| Formula | Space group | Case | Method | Result |
|---|---|---|---|---|
| ZnV2O6 (zinc metavanadate) | No. 2 | temperature: 300 K | r2SCAN | lattice thermal conductivity 3.3 W/mK; lattice thermal conductivity without isotope scattering 3.3 W/mK; lattice thermal conductivity of a polycrystal with 100 nm grains 2.7 W/mK; lattice thermal diffusivity 1.2 mm²/s; constant-volume heat capacity 2.72 MJ/(m³ K); C_v-weighted anharmonic phonon linewidth as % of frequency 2.8 |
| orthorhombic tungsten(VI) oxide | No. 60 | holes in the valence band | r²SCAN with spin–orbit coupling | thermopower at 300 K for a doping level of 1e+18 cm⁻³ 758 μV K⁻¹; thermopower at 300 K for a doping level of 1e+19 cm⁻³ 560 μV K⁻¹; thermopower at 300 K for a doping level of 1e+20 cm⁻³ 362 μV K⁻¹; thermopower at 300 K for a doping level of 1e+21 cm⁻³ 173 μV K⁻¹ |